Calculated properties

Ta diffusion along the bcc Mo Σ3[1-10](112) STGB by r2SCAN (remark: this method missed its lab check) -> E$_m$(Ta_Mo–V_Mo) along [1-10] 1.46 eV, E$_m$(Ta_Mo–V_Mo) along [11-1] 1.36 eV
Al$_3$Zr (I4/mmm, No. 139), freestanding (101) thin film (t = 1.22 nm), D0₂₃ structure, symmetric Al-terminated slab of 25 layers, cut 0.49 Å above the next Al atomic plane, T = 300 K, transport direction [010] by PBEsol on rescaled r²SCAN geometries (remark: not checked against measurements) -> ballistic Landauer conductance per width 6.24 G₀/nm, ballistic Landauer conductance per cross-sectional area G/A 0.398 ×10¹⁵ S/m², ballistic conductance per unit area relative to bulk 0.902, conductivity normalised by its bulk value at the same constant τ 0.364